| Crystal | Symmetry | System | Functional | Remark | E_form [eV/atom] |
|---|---|---|---|---|---|
| tetragonal PtRhScSn | I-4m2 | - | PET-MAD-S 1.6 (machine-learned potential) | - | -0.93 |
| rhombohedral Ni4Sc3Y | R-3m | - | PET-OMat-S (machine-learned potential) | - | -0.46 |
| YSI | Pmmn | - | SevenNet-0+D3(BJ) (machine-learned potential) | - | -2.04 |
| orthorhombic Al3Co5 | Cmmm | - | DFT-PBEsol | - | -0.40 |
| CaTaNb2O8 | Cm | - | mBEEF | doubtful: it includes the strain energy of another functional's geometry | -3.00 |
| AgAuHgO4 | P-1 | - | MACE-MPA-0 (machine-learned potential) | - | -0.25 |
| Ba2ThCu2Se5 | C2/m | - | DFT-r2SCAN | - | -1.68 |
| monoclinic Hf3Se4TaTe4 | Cm | - | rev-vdW-DF2 | - | -0.93 |
| tetragonal AlAu4Y5 | P4/mmm | - | PET-OMat-S (machine-learned potential) | - | -0.79 |
| rhombohedral Hf3N3Zr | R3m | - | SevenNet-0 (machine-learned potential) | - | -1.53 |
| orthorhombic Bi3Sr2 | Immm | - | DFT (LDA) | doubtful: it includes the strain energy of another functional's geometry | -0.77 |
| Ba5Bi2O2 | C2/m | - | SevenNet-l3i5 (machine-learned potential) | - | -1.65 |
| trigonal Mg2SSe5Zn4 | P3m1 | - | SOGGA | - | -0.79 |
| tetragonal Al6Co3Cu2Ru | I4mm | - | DFT-r2SCAN | - | -0.50 |
| tetragonal Al2SeSi | I-42d | - | RPA@r2SCAN | - | -0.45 |
| HfTiB4 | I-4m2 | - | DFT (LDA) | doubtful: it includes the strain energy of another functional's geometry | -1.05 |
| orthorhombic InRh3 | Pmmn | - | optB88-vdW | doubtful: it includes the strain energy of another functional's geometry | -0.08 |
| Rb2TeCl4I2 | I4/m | - | AM05 | doubtful: it includes the strain energy of another functional's geometry | -1.12 |
| orthorhombic AsP2SbY4 | Cmmm | - | DFT-r2SCAN | - | -1.70 |
| tetragonal CuRhSb2Sr | P4/nmm | - | DFT-PBEsol | - | -0.60 |
| tetragonal CoNi4 | I4/m | - | TM | doubtful: it includes the strain energy of another functional's geometry | 0.00 |
| tetragonal Sn2Ta5W | P-4m2 | - | vdW-DF-cx | doubtful: it includes the strain energy of another functional's geometry | 0.00 |
| monoclinic Cd2HgSeTe2 | Cm | - | DFT (LDA) | doubtful: it includes the strain energy of another functional's geometry | -0.31 |
| orthorhombic Ba2PdSr3 | Immm | - | rMS-RPBEl | doubtful: it includes the strain energy of another functional's geometry | -0.19 |
| VSnS2Se2 | Pm | sheet, 1 layer | rev-vdW-DF2 | - | -0.48 |
| hexagonal CGa2Mo2 | P63/mmc | - | GAM | - | -0.04 |
| orthorhombic P2SSbSc4 | Cmmm | - | DFT (LDA) | doubtful: it includes the strain energy of another functional's geometry | -1.53 |
| monoclinic Al5Co2Ru3 | P2/m | - | WC | doubtful: it includes the strain energy of another functional's geometry | -0.62 |
| monoclinic CuS4Sc8Se2Zn | C2/m | - | N12 | doubtful: it includes the strain energy of another functional's geometry | -1.25 |
| tetragonal CN2Nb2Ti | I4/mmm | - | DFT-r2SCAN | - | -1.21 |
| monoclinic Al2AsIn2Sb3 | C2 | - | MACE-MPA-0 (machine-learned potential) | - | -0.18 |
| monoclinic Ge3Mo2Si | Cm | - | DFT (LDA) | doubtful: it includes the strain energy of another functional's geometry | -0.23 |